{"compound": "Ca-Si co-doped wurtzite AlN with 8.33% Ca and 8.33% Si on the cation sites", "system": "film orientation (0001), +1% biaxial strain, Al40Ca4Si4N48 simulation cell, one quasi-random structure", "method": "DFT-r2SCAN", "remark": "the same calculation in r2SCAN+rVV10 missed its lab check", "electromechanical coupling kt² [%]": 9.1}
{"compound": "electron-induced heterolysis C(OH)2 → C(OH)⁺ + OH⁻ in the gas phase", "method": "B2GP-PLYP-D3(BJ)//ωB97X-D3(BJ)", "remark": "not checked against measurements", "thermochemical threshold energy at 0 K [eV]": 10.85}
{"compound": "amorphous In-Ga-Zn oxide (In:Ga:Zn = 1:3:6)", "system": "O atom (neighbours Ga at 1.83 Å (which has 4 O), Zn at 2.05 Å (4 O), Zn at 2.20 Å (4 O), In at 2.24 Å (5 O); 3.28 Å from the defect) at an O vacancy (charge +2; the missing O was bonded to 1 Ga and 3 Zn; nearest metals Zn at 2.1 Å, Zn at 2.4 Å, Ga at 2.5 Å, Ga at 2.9 Å and Zn at 3.2 Å)", "method": "LAK ΔSCF on r2SCAN geometries", "remark": "not checked against measurements; a learned potential made the glass; the structure isn't a minimum in HSE06; includes a lasting rearrangement of the glass; without the cell's charged background, about 0.2 eV higher per unit of positive charge", "core-level O 1s binding-energy shift (relative to its element's mean in the defect-free film) [eV]": 0.11}
{"compound": "cubic aluminum antimonide (AlSb)", "space_group": "F-43m, cubic", "system": "point defect Sn(Al), +1 charge state, 1 × 10²⁰ defects per cm³, excluding phonon scattering by free carriers", "method": "PBEsol (partly with r2SCAN force constants) + T-matrix and Boltzmann transport", "remark": "the same calculation in r2SCAN missed its lab check on dopants that give free carriers; the defect's scattering is probably a little low", "lattice thermal conductivity at 200 K [W/(m K)]": 34.0, "lattice thermal conductivity at 400 K [W/(m K)]": 18.5, "lattice thermal conductivity at 600 K [W/(m K)]": 12.5}